{"formula": "RbZn₂I₅", "sg": "C2", "xc": "AM05", "volume [Å³/atom]": 44.4}
{"formula": "Ho2V3Au", "sg": "P63/mmc", "xc": "DFT (PBE)", "volume [Å³/atom]": 18.9}
{"formula": "CaGaSbS", "sg": "R3m", "xc": "DFT (PBEsol)", "volume [Å³/atom]": 30.1}
{"formula": "TiNbPd₈", "sg": "P4/m", "case": "at 6 GPa", "xc": "DFT (r2SCAN)", "volume [Å³/atom]": 14.7}
{"formula": "CaFe7O12", "sg": "Im-3", "xc": "WC", "remark": "not the ground state", "volume [Å³/atom]": 9.0}
{"formula": "Ti₂Ta₂Nb₂C₃", "sg": "C2/m", "case": "+0.75% uniaxial strain along [100]", "xc": "SevenNet-0 (machine-learned potential)", "volume [Å³/atom]": 14.0}
{"formula": "Zn₅HgSe₃Te₃", "sg": "P3m1", "xc": "DFT (PBEsol)", "volume [Å³/atom]": 26.1}
{"formula": "ordered TlGaS₁.₅Se₀.₅", "sg": "R3m", "xc": "r2SCAN+D3(BJ)", "volume [Å³/atom]": 25.3}
{"formula": "Fe6Si3N2", "sg": "R-3m", "case": "at 6 GPa", "xc": "CHGNet 0.3.0 (machine-learned potential)", "volume [Å³/atom]": 11.4}
{"formula": "LaMnGe", "sg": "Pmmn", "case": "spins 90° spiral", "xc": "DFT (PBEsol)", "volume [Å³/atom]": 20.8}
{"formula": "HfTiGe", "sg": "P4/nmm", "xc": "SCAN+rVV10", "volume [Å³/atom]": 17.3}
{"formula": "ordered HfS₀.₅Se₀.₅Te", "sg": "Pmm2", "case": "at 2 GPa", "xc": "BEEF-vdW", "volume [Å³/atom]": 27.9}